First-principles data

DFT (PBEsol) predicts that Ta3In [P4/mmm] (+1.6% uniaxial strain along [001]) has a resistivity times mean free path, ρλ (in the basal plane) of 13.68 10⁻¹⁶ Ω m², a resistivity times mean free path, ρλ (along c) of 32.51 10⁻¹⁶ Ω m², an energy relative to the unstrained cell of 1.825 meV/atom and a uniaxial stress, positive in tension of 2.085 GPa.
hybrid DFT (HSE06) predicts that RhAl3 [Pmmn] has a density of states within about 0.2 eV of the Fermi level of 0.085 states/eV per atom.
r2SCAN+D3(BJ) predicts that Ca2TeF2 [Fmmm] has a static dielectric constant of 13.1.
DFT (r2SCAN) predicts that Sr2ZnAl7 [P-4m2] (remark: doubtful) has a resistivity from phonons at 300 K (along c) of 88.83 μΩ cm.
DFT (r2SCAN) predicts that Ag5Li [Pmmm] (lattice parameters set to Ag5Cu values) (remark: without LO-TO splitting) has a highest zone-center phonon of 335 cm⁻¹.
r2SCAN+rVV10 predicts that TiNiPd2 [P4/mmm] has a density of states within about 0.2 eV of the Fermi level of 0.429 states/eV per atom and a mean Fermi velocity of 2.324 10⁵ m/s.
hybrid DFT (HSE06) gives BaYPd2Al4 [Amm2] an elastic Debye temperature of 286.5 K.
HSE06+D3(BJ) predicts that CH2As4 [Pm] has a formation energy of 0.36 eV per atom.